crystal & space group & system & method & result \\
\hline
cubic AuAl2 & Fm-3m & B bound to the Au vacancy, B next to 8 Al & r²SCAN & Bader charge of B -2.96 e; Bader volume of B 25.7 Å³ \\
h-BN & - & Mg_B-N_B complex, at the measured lattice, charge -1 & r²SCAN & Bader charge of B (one atom 4.1 Å from the defect's centre) 2.21 e \\